DFT results

Q: What does RPBE give for GaInSeTe (P4/mmm)?
A: The density of electronic states g(E) within roughly 0.2 eV on either side of the Fermi level is 0.363 states/eV per atom and the mean Fermi speed is 8.577 10⁵ m/s.

Q: What does GGA-PBE give for Cd₆SSe₂Te₃ (Cm) ((001)-plane biaxial strain: -1.5%)?
A: The strain-induced change in total energy is 2.530 meV atom⁻¹ and the mean biaxial stress (tension positive) is -0.843 GPa.

Task: estimate the GGA-PBE result for half-Heusler LuNiBi (F-43m) (on the lattice of MgNiBi).
Answer: average nearest-neighbor distance 2.717 Å and mean Lu-site bond distance (CN = 4) 2.717 Å

Q: What does GGA-PBEsol give for ordered InSb₀.₅As₀.₅ (F-43m)?
A: The formation enthalpy is -0.1 eV atom⁻¹.

Task: estimate the GGA-PBE result for PbSc₂ (P6₃/mmc).
Answer: ρ_calc 6.946 g/cm^3, average nearest-neighbor distance 3.014 Å, unit cell dimension a 5.124 Å, lattice parameter c 6.248 Å and mean Pb-site bond distance (CN = 11) 3.200 Å

Q: What does DFT-LDA give for Al3As2Sb (I-4m2) (on the lattice of Ga3As2Sb)?
A: The softest optical mode frequency at q = 0 (negative if unstable) is 70.69 1/cm.

Task: estimate the RPBE+SOC result for germanium antimonide (GeSb) (Fm-3m) ((001)-plane biaxial strain: +1%) (remark: doubtful).
Answer: DOS at E_F 0.553 states/eV per atom

Task: estimate the GGA-PBE result for fcc titanium.
Answer: ρ_calc 4.572 g/cm^3, average nearest-neighbor distance 2.908 Å, unit cell dimension a 4.112 Å and mean Ti-site bond distance (CN = 12) 2.908 Å
In experiments on Ti (fcc, Fm-3m), a = 4.02 Å (film, nanostructure, nanocrystalline, initial growth stage, ion-beam sputtered). In experiments on Ti (α, hexagonal close-packed, P63/mmc), the density is 4.51 g/cm³ (298 K).

Q: What does GGA-PBEsol give for InGaSb2 (P3m1) (at 1.5 GPa)?
A: The volumetric change is -2.995 %.

Task: estimate the MACE-MPA-0+D3(BJ) (machine-learned potential) result for HfSSe (P3m1) (under uniaxial strain of -4.5% in the [0001] direction).
Answer: strain-induced change in total energy 8.147 meV atom⁻¹ and uniaxial stress (tension positive) -2.781 GPa

Q: What does PET-OMat-S (machine-learned potential) give for TaSi₃C₂Ge₂ (Pm) (ε = +1.6% along [100], all other strain components zero)?
A: The strain-induced change in total energy is 2.939 meV atom⁻¹ and the uniaxial stress (tension positive) is 3.889 GPa.

Q: What does AM05 give for rock-salt NaBr (Fm-3m)?
A: The theoretical E_g is 4.1 eV.
In the lab, it shows a band gap of 7.5 eV (rock-salt, approximate).

Task: estimate the GGA-PBEsol result for TiZrSn₂O₆ (P4mm).
Answer: V/N 13 Å^3/atom

Task: estimate the DFT-LDA result for NbCu (Pm-3m) (remark: doubtful).
Answer: density of electronic states g(E) within roughly 0.2 eV on either side of the Fermi level 0.652 states/eV per atom

Q: What does DFT-LDA give for 1T-HfS2 (P-3m1) (-2.4% biaxial strain in the (0001) plane)?
A: The strain-induced change in total energy is 14.46 meV atom⁻¹ and the mean biaxial stress (tension positive) is -4.696 GPa.

Task: estimate the PET-MAD-S 1.6 (machine-learned potential) result for Nb₂MoHfN₄ (Pmm2).
Answer: polycrystalline shear modulus in the Voigt-Reuss-Hill approximation 182.5 GPa, Young's modulus (Voigt–Reuss–Hill average) 439.1 GPa, ν_H 0.203, isotropic aggregate V_P 6.985 km/s, isotropic aggregate V_S 4.265 km/s and Debye temperature from elastic constants 636.7 K

Task: estimate the GLLB-SC result for strontium magnesium tungstate (Sr₂MgWO₆) (I4/m) (remark: doubtful).
Answer: directionally averaged hole effective mass (harmonic mean) 2.198 m₀

Task: estimate the GGA-PBE result for Li5InP (P4/mmm).
Answer: V/N 18 Å^3/atom

Task: estimate the PET-MAD-S 1.6 (machine-learned potential) result for zinc-blende iron mononitride (remark: without LO-TO splitting).
Answer: highest-frequency Γ mode without LO–TO splitting 665 1/cm

Q: What does GGA-PBE give for Co6Cd2CN (P4/mmm)?
A: The near-E_F spin polarization is -47.43 % and the maximum local spin moment is 1.140 Bohr magnetons.

Task: estimate the PBE+D3(BJ) result for Mo₂W₂S₇Se (P3m1) ((0001)-plane biaxial strain: -1%).
Answer: CBM effective mass 0.59 m₀

Task: estimate the DFT-LDA result for CeC₃O₆H₃ (R3m).
Answer: theoretical E_g 0.0 eV

Task: estimate the GGA-PBE result for GaIn₅As₆ (Cm).
Answer: smallest first-neighbour distance of indium 2.648 Å and longest In–X distance (X = first-shell neighbor) 2.691 Å

Q: What does GGA-PBE give for 4H-silicon carbide (P6₃mc) (remark: doubtful: it includes the strain energy of another functional's geometry)?
A: The formation enthalpy is -0.3 eV atom⁻¹.
Experimentally, it has a formation enthalpy of -66.6 kJ/mol (4H).

Q: What does SevenNet-l3i5 (machine-learned potential) give for Zn2SSe (P-4m2) (-0.5% uniaxial strain along [100])?
A: The softest optical mode frequency at q = 0 (negative if unstable) is 78.11 1/cm.

Q: What does DFT-LDA give for Ta3Ti2WN6 (P3) (-1.2% biaxial strain in the (0001) plane)?
A: The density of electronic states g(E) within roughly 0.4 eV on either side of the Fermi level is 0.131 states/eV per atom, the strain-induced change in total energy is 7.061 meV atom⁻¹ and the mean biaxial stress (tension positive) is -9.122 GPa.

Q: What does r²SCAN give for ScYB₂O₆ (R-3)?
A: The directionally averaged hole effective mass (harmonic mean) is 1.685 m₀.

Q: What does GGA-PBEsol give for ScHfFe4 (F-43m) (-3% biaxial strain in the (110) plane)?
A: The net magnetic moment μ is 0.9 μB/atom.

Q: What does HSE give for AlInAsSb (Pmm2) ((100)-plane biaxial strain: -0.75%)?
A: The theoretical minimum vertical band gap is 0.818 eV.

Q: What does SevenNet-l3i5 (machine-learned potential) give for TaVS5 (Pmm2) (remark: doubtful)?
A: The V/N is 21 Å^3/atom.

Q: What does GGA-PBE give for a 2D sheet of TiZrSnS₆?
A: The directionally averaged hole effective mass (harmonic mean) is 0.271 m₀.

Task: estimate the PET-OMAD-S (machine-learned potential) result for Bi₃Sn₂Ag₃Au₇ (P3m1).
Answer: formation enthalpy 0.0 eV atom⁻¹